Computed values

Within LDA, Li2GeS3 (Cc, #9) is found to have a hole mass (harmonic mean over directions) of 0.710 m_e.